DFT results

Task: estimate the WC result for Ta5Mn (space group P4/mmm, #123).
Answer: density of states within about 0.2 eV of the Fermi level 0.885 states/eV per atom

Q: What does PBEsol give for CuGeAs2 (space group I-42d, #122)?
A: The density of states within about 0.2 eV of the Fermi level is 0.480 states/eV per atom, the shear modulus (Hill average) is 16.40 GPa, the Young's modulus (Hill average) is 45.93 GPa, the elastic constant C11 is 87.49 GPa, the elastic constant C12 is 77.03 GPa and the elastic constant C13 is 66.35 GPa.

Q: What does LDA give for Nb4Co3Ir (space group I4/mmm) (-4.5% uniaxial strain along [110], other dimensions held)?
A: The density of states within about 0.2 eV of the Fermi level is 0.872 states/eV per atom, the energy relative to the unstrained cell is 27.73 meV/atom and the uniaxial stress, positive in tension is -14.85 GPa.

Task: estimate the LDA (VWN) result for HfAu2 (space group I4/mmm).
Answer: density of states within about 0.2 eV of the Fermi level 0.486 states/eV per atom and mean Fermi velocity 3.033 10⁵ m/s

Q: What does PBEsol give for BaAgZnGa2 (space group I-4m2, #119)?
A: The density of states within about 0.2 eV of the Fermi level is 0.561 states/eV per atom, the Drude plasma energy (mean over directions) is 4.836 eV, the Drude plasma energy (in the basal plane) is 4.550 eV, the Drude plasma energy (along c) is 5.362 eV, the resistivity times mean free path, ρλ (mean over directions) is 14.25 10⁻¹⁶ Ω m² and the resistivity times mean free path, ρλ (in the basal plane) is 14.48 10⁻¹⁶ Ω m².

Task: estimate the TPSS result for MgLa3N (space group Pm-3m) (on the lattice of MgY3N).
Answer: density of states within about 0.2 eV of the Fermi level 0.758 states/eV per atom

Task: estimate the HSE06 result for Au3Ag2 (space group C2/m) (at 4 GPa).
Answer: density of states within about 0.2 eV of the Fermi level 0.212 states/eV per atom

Task: estimate the r2SCAN result for TiTaGaAl (space group Pmmm).
Answer: density of states within about 0.2 eV of the Fermi level 0.495 states/eV per atom and mean Fermi velocity 5.517 10⁵ m/s

Q: What does LDA give for Ag5InO4 (space group P2/m, #10)?
A: The density of states within about 0.2 eV of the Fermi level is 0.405 states/eV per atom.

Q: What does HSEsol give for Ir2CoAl3 (space group P-3m1, #164)?
A: The density of states within about 0.2 eV of the Fermi level is 0.210 states/eV per atom.

Q: What does HISS+SOC give for MgTa2Ti (space group P4/mmm)?
A: The density of states within about 0.2 eV of the Fermi level is 0.606 states/eV per atom and the mean Fermi velocity is 3.252 10⁵ m/s.

Task: estimate the LDA result for Ba4PtP (space group P2/m).
Answer: density of states within about 0.2 eV of the Fermi level 0.693 states/eV per atom

Task: estimate the PBEsol result for AgZnSbO4 (space group I-4, #82) (on the lattice of AgZnAsO4).
Answer: density of states within about 0.2 eV of the Fermi level 0.252 states/eV per atom

Q: What does rev-vdW-DF2 give for Rb3AgTe (space group P63/m) (on the lattice of Cs3AgTe) (remark: doubtful)?
A: The density of states within about 0.2 eV of the Fermi level is 0.418 states/eV per atom.

Task: estimate the vdW-DF result for rutile MoO2 (+1.2% shear strain between [110] and [001]) (remark: doubtful: the run may have ended in a false, metastable or unconverged electronic or spin state).
Answer: density of states within about 0.2 eV of the Fermi level 1.315 states/eV per atom and largest spin moment on one atom 0.000 μB

Q: What does HSE06 give for HfIrGe2 (space group P4/nmm, #129)?
A: The density of states within about 0.2 eV of the Fermi level is 0.296 states/eV per atom, the shear modulus (Hill average) is 88.55 GPa, the Young's modulus (Hill average) is 221.6 GPa, the elastic constant C11 is 256.3 GPa, the elastic constant C12 is 118.5 GPa and the elastic constant C13 is 89.68 GPa.

Task: estimate the HSE06 result for MoC (space group Cmcm, #63).
Answer: density of states within about 0.2 eV of the Fermi level 0.382 states/eV per atom and mean Fermi velocity 7.337 10⁵ m/s

Q: What does LDA give for TiMoC2 (space group R3m, #160)?
A: The density of states within about 0.2 eV of the Fermi level is 0.059 states/eV per atom.

Q: What does PBEsol give for CdCo3O4 (space group R-3m) (remark: not the ground state)?
A: The density of states within about 0.2 eV of the Fermi level is 1.193 states/eV per atom, the spin polarisation near the Fermi level is -76.70 %, the shear modulus (Hill average) is 25.27 GPa, the Young's modulus (Hill average) is 72.33 GPa, the elastic constant C11 is 229.9 GPa and the elastic constant C12 is 179.9 GPa.

Task: estimate the WC result for HfTaMo2C4 (space group Cmmm).
Answer: density of states within about 0.2 eV of the Fermi level 0.432 states/eV per atom

Task: estimate the AM05 result for B19 MoPt.
Answer: density of states within about 0.2 eV of the Fermi level 0.734 states/eV per atom and mean Fermi velocity 3.735 10⁵ m/s

Task: estimate the r2SCAN result for La2Pd2O3N (space group Fmmm, #69) (on the lattice of La2Ni2O3N).
Answer: density of states within about 0.2 eV of the Fermi level 0.183 states/eV per atom

Q: What does PBEsol give for AlPt2Si2 (space group C2/m, #12)?
A: The density of states within about 0.2 eV of the Fermi level is 0.255 states/eV per atom, the shear modulus (Hill average) is 53.00 GPa, the Young's modulus (Hill average) is 143.5 GPa, the Drude plasma energy (mean over directions) is 4.896 eV, the resistivity times mean free path, ρλ (mean over directions) is 16.47 10⁻¹⁶ Ω m² and the Poisson's ratio (Hill average) is 0.353.

Q: What does PBEsol give for NbIrTiAl (space group F-43m, #216) (on the lattice of NbIrCuAl)?
A: The density of states within about 0.2 eV of the Fermi level is 1.079 states/eV per atom, the mean Fermi velocity is 2.530 10⁵ m/s, the spin polarisation near the Fermi level is 3.97 % and the largest spin moment on one atom is 1.062 μB.